Computed values

SnSi₃As₄S₄ [No. 1] | DFT-LDA (remark: doubtful: it includes the strain energy of another functional's geometry) | E_mix (ref. SiAsS and SnAsS, both P1̄) 9.727 meV atom⁻¹
Sn₃SiAs₄S₄ [No. 1] | r2SCAN+D3(BJ) (remark: doubtful: the cell and its end members may not have kept one structure) | E_mix (ref. SiAsS and SnAsS, both P1̄) 7.842 meV atom⁻¹